{"compound": "MgIr4Zn2Ga", "space_group": "P4/mmm", "method": "GAM", "near-Fermi-level density of states (DOS, window half-width ≈ 0.4 eV) [states/eV per atom]": 0.612}
{"compound": "Pd11In5", "space_group": "P2/m", "system": "neutral Pd vacancy (site 2 of 7), 32-atom cell, In-rich", "method": "DFT (r2SCAN)", "defect formation enthalpy ΔH_f [eV]": 0.42}